DFT results

At the r²SCAN level, CuSr$_2$O$_4$ (space group I4/mmm) shows an average volume per atom of 13.0 Å3/atom.